r2SCAN + spin-orbit coupling run on AlIn2AsSe3 (Cm) finished: spin splitting of the valence band = 1 meV, spin-orbit-induced spin splitting in the conduction band = 0.00 meV, spin-splitting parameter α of the conduction band = 0.14 eV Å